Computed values

* Q³ α-cristobalite SiO2(101) surface (4.9 SiOH nm⁻²), band of the Si-O stretch of OH bonded to Si (mixed with the bend of OH bonded to Si; motion of the slab's own bonds; the lower in wavenumber of 2 such; one mode per cell) at the reacting site after the step O-SiMe3* + SiH2Cl2 → O-SiH2Cl* + SiMe3Cl (earlier: SiMe3(NMe2) binds at O-H and loses NMe2 as HNMe2), 1.6 nm² supercell: r2SCAN+rVV10 (remark: such values missed their lab check in r2SCAN+rVV10; the product may have lower forms) harm. freq. 895 1/cm